Simulation summary

OH-terminated α-cristobalite SiO₂(101) with 4.9 OH nm⁻² as single silanols, reaction Ga-O-H* + AlMe3 → Ga-O-AlMe2* + CH4 (next cycle's ligand exchange; following O-H* + GaMe3 → O-GaMe2* + CH4 and then O-GaMe2* + H2O → O-GaMe(OH)* + CH4 and then O-GaMe(OH)* + H2O → O-Ga(OH)2* + CH4; the grafted Ga is bonded to one O and one OH of the surface), simulation cell of area 1.63 nm²; r2SCAN+rVV10 (remark: the starting surface has a lower form); TS bond length of the new H-C bond: 1.49 Å; TS bond length of the new Al-O bond: 1.83 Å; TS bond length of the scissile O-H bond: 1.19 Å; TS bond length of the scissile Al-C bond: 2.13 Å; lower bound on the magnitude of the TS imaginary frequency: 1147 cm-1
β-Si₃N₄(0001) functionalized with 6.0 NH₂ and 6.0 NH per square nanometer, reaction N-H* + SnMe4 → N-SnMe3* + CH4 (first ligand exchange), simulation cell of area 1.50 nm²; r2SCAN+rVV10; TS bond length of the new H-C bond: 1.60 Å; TS bond length of the new Sn-N bond: 2.21 Å; TS bond length of the scissile N-H bond: 1.18 Å; TS bond length of the scissile Sn-C bond: 2.69 Å; lower bound on the magnitude of the TS imaginary frequency: 938 cm-1
TiN(111) surface with every next-layer N site taken by O and H bound to one O in three, reaction O-H* + ZnEt2 → O-ZnEt* + C2H6 (first ligand exchange), surface supercell of 0.93 nm²; r2SCAN+rVV10; transition-state interatomic distance of the H–C bond made in the reaction: 1.50 Å; transition-state interatomic distance of the Zn–O bond made in the reaction: 2.51 Å; TS bond length of the O–H bond that is cleaved: 1.15 Å; TS bond length of the Zn–C bond that is cleaved: 2.09 Å; lower bound on ν_imag at the transition state: 670 cm-1
hydroxylated MgO(111), with 13.1 bridging OH per nm², reaction O-H* + ZnEt2 → O-ZnEt* + C2H6 (first ligand exchange), 0.91 nm² cell; r2SCAN+rVV10; TS bond length of the new H-C bond: 1.55 Å; TS bond length of the new Zn-O bond: 2.07 Å; TS bond length of the scissile O-H bond: 1.16 Å; TS bond length of the scissile Zn-C bond: 2.37 Å; lower bound on the magnitude of the TS imaginary frequency: 932 cm-1
Si(110) slab whose topmost Si atoms each carry one H, reaction Si-H* + AlMe3 → Si-AlMe2* + CH4 (ligand exchange on a hydrogen-ended surface), simulation cell of area 1.25 nm²; r2SCAN+rVV10; TS bond length of the new H-C bond: 1.56 Å; TS bond length of the new Al-Si bond: 2.70 Å; TS bond length of the scissile Si-H bond: 1.94 Å; TS bond length of the scissile Al-C bond: 2.09 Å; lower bound on the magnitude of the TS imaginary frequency: 1189 cm-1